{"formula": "Y4Po3Te", "sg": "Pm-3m", "xc": "HSE06", "calculated bandgap [eV]": 0.0}